DFT results

crystal & space group & system & method & remark & result \\
\hline
beta-Ga₂O₃ & C2/m & O vacancy defect paired with a Be-on-Ga substitution, charge state +1, O site with 3 Ga neighbours at 1.84–1.94 Å and Ga site with 4 O neighbours at 1.84–1.87 Å & DFT (r2SCAN) & such values missed their lab check, which had only other elements & average change in gallium 2p binding energy from its perfect-crystal value for 2 atoms 3.0 Å from the defect center (initial-state approximation) 0.23 eV; average change in gallium 2p binding energy from its perfect-crystal value for 2 atoms 3.1 Å from the defect center (initial-state approximation) 0.93 eV \\
zinc-blende GaAs & F-43m & Se on As's site next to Sn on Ga's site, charge 0 & DFT (r2SCAN) & such values missed their lab check, which had only other elements; one k-point can split like atoms by about 0.3 eV & average change in gallium 2p binding energy from its perfect-crystal value for 3 atoms 2.8 Å from the defect center (initial-state approximation) 0.20 eV; average change in gallium 2p binding energy from its perfect-crystal value for 3 atoms 5.0 Å from the defect center (initial-state approximation) 0.04 eV; average change in gallium 2p binding energy from its perfect-crystal value for 2 atoms 5.9 Å from the defect center (initial-state approximation) -0.13 eV \\